Simulation summary

1. OH-terminated amorphous HfO2 (6.7 OH nm⁻²), reaction O-H* + Hf(NEtMe)4 → O-Hf(NEtMe)3* + HNEtMe (Hf(NEtMe)4 = tetrakis(ethylmethylamido)hafnium) at a full inhibitor layer of ethanol (bound by EtOH + OH* → C2H5O* + H2O; 5.9 per nm²), less one molecule per cell,, supercell area 1.19 nm², p_gas = 10 Pa: transition-state theory on optB88-vdW//r2SCAN+rVV10 (remark: not checked against measurements; crowded by its periodic images; one patch of a glass that a learned potential made; with estimated vibrations) log10 of the net rate per site in s⁻¹, ignoring competing reactions (150 °C) -20.7, log10 of the net rate per site in s⁻¹, ignoring competing reactions (250 °C) -18.1, log10 of the net rate per site in s⁻¹, ignoring competing reactions (350 °C) -16.3
2. W(110) (clean surface), reaction Hf(NMe2)4 → C8H23HfN4* + H* (by C-H scission; Hf(NMe2)4 = tetrakis(dimethylamido)hafnium) at a full inhibitor layer of pentanenitrile (bound by BuCN → C5H8N* + ½ H2; 2.7 per nm²), less one molecule per cell,, supercell area 1.48 nm², p_gas = 10 Pa: transition-state theory on rev-vdW-DF2//r2SCAN+rVV10 (remark: not checked against measurements; an unconfirmed saddle; assumes that the H is carried off; its electronic state is in doubt; other bonds change too; with estimated vibrations) log10 of the net rate per site in s⁻¹, ignoring competing reactions (150 °C) -1.3, log10 of the net rate per site in s⁻¹, ignoring competing reactions (250 °C) -2.4, log10 of the net rate per site in s⁻¹, ignoring competing reactions (350 °C) -3.0
3. clean TiN(100), reaction Mo(CO)6 → Mo(CO)5* + CO* at a full inhibitor layer of 1-hexyne (bound by BuCCH → C6H9* + ½ H2; 5.6 per nm²), supercell area 1.78 nm², p_gas = 10 Pa: transition-state theory on rev-vdW-DF2//r2SCAN+rVV10 (remark: not checked against measurements; from a constrained structure, not a true saddle; its electronic state is in doubt; the final products' energy is unknown; the inhibitors move aside, over an unknown barrier; with estimated vibrations) log10 of the net rate per site in s⁻¹, ignoring competing reactions (150 °C) -49.8, log10 of the net rate per site in s⁻¹, ignoring competing reactions (250 °C) -40.6, log10 of the net rate per site in s⁻¹, ignoring competing reactions (350 °C) -34.4
4. OH-terminated amorphous SiO2 (4.1 OH nm⁻²), reaction O-H* + Ru(EtCp)2 → O-Ru(EtCp)* + EtCpH (Ru(EtCp)2 = bis(ethylcyclopentadienyl)ruthenium) at a full inhibitor layer of (tert-butyl)(dimethylamino)dimethylsilane (bound by SiMe2(tBu)(NMe2) + H* → SiC6H15* + C2H7N; 2.1 per nm²), supercell area 1.45 nm², p_gas = 10 Pa: transition-state theory on rev-vdW-DF2//r2SCAN+rVV10 (remark: not checked against measurements; an unconfirmed saddle; one patch of a glass that a learned potential made; the separated products may be too high; the slab has a lower form; with estimated vibrations) log10 of the net rate per site in s⁻¹, ignoring competing reactions (150 °C) -24.4, log10 of the net rate per site in s⁻¹, ignoring competing reactions (250 °C) -20.3, log10 of the net rate per site in s⁻¹, ignoring competing reactions (350 °C) -17.6